{"compound": "zinc-blende ZnTe", "method": "PET-MAD-S 1.6 (machine-learned potential)", "directionally averaged lattice thermal conductivity κ_L at 300 K [W/mK]": 28.34, "lattice thermal conductivity (κ_xx + κ_yy + κ_zz)/3 at 300 K with one isotope per element [W/mK]": 29.76, "experiment": "thermal conductivity = 0.18 W/(cm K) (cubic, 300 K)"}
{"compound": "Ti2YN3", "space_group": "P-3m1", "method": "vdW-DF2", "lowest ω_opt(Γ) (< 0 if imaginary) [1/cm]": 142.5}
{"compound": "AlAsO4", "space_group": "I-4", "method": "SevenNet-0 (machine-learned potential)", "enthalpy of formation [eV per atom]": -2.02, "experiment": "AlAsO4 (P3121): formation enthalpy = -1431.1 kJ/mol, or -2.4721 eV/atom (298.15 K)"}
{"compound": "Ti3Zn2Al", "space_group": "Cmmm", "method": "SOGGA", "electronic DOS in a window of about ±0.2 eV centered on the Fermi energy [states/eV per atom]": 0.970}
{"compound": "Zn12Mn", "space_group": "Im-3", "method": "AM05", "electronic DOS in a window of about ±0.4 eV centered on the Fermi energy [states/eV per atom]": 0.409, "electron spin polarization in an energy window around E_F [%]": -10.13, "largest local magnetic moment (spin contribution) [μB]": 2.301}
{"compound": "NiRhCoAl", "space_group": "Pmmm", "method": "HISS", "electronic DOS in a window of about ±0.4 eV centered on the Fermi energy [states/eV per atom]": 0.264, "electron spin polarization in an energy window around E_F [%]": -30.82, "largest local magnetic moment (spin contribution) [μB]": 2.102}
{"compound": "Ca2SrAs2", "space_group": "P-3m1", "system": "-2.4% biaxial strain in the (0001) plane", "method": "optB88-vdW", "energy relative to the unstrained structure [meV atom⁻¹]": 8.375, "mean biaxial stress (tension positive) [GPa]": -1.900}
{"compound": "ZrTeS4", "space_group": "P2/m", "method": "HSE06+D3(BJ)", "enthalpy of formation [eV per atom]": -0.93}
{"compound": "In2ZnSe4", "space_group": "P-42m", "method": "DFT (PBEsol)", "enthalpy of formation [eV per atom]": -0.56}
{"compound": "CuSc2Mg2", "space_group": "I4/mmm", "method": "r2SCAN+rVV10", "volume per atom [Å3/atom]": 20.5}
{"compound": "SnAu4Sb", "space_group": "P4/mmm", "method": "DFT (r2SCAN)", "calculated energy gap [eV]": 0.00}
{"compound": "Sn2Au", "space_group": "Pnnm", "system": "+4.5% biaxial strain in the (010) plane, other dimensions held", "method": "DFT (PBEsol)", "lowest ω_opt(Γ) (< 0 if imaginary) [1/cm]": 41.70}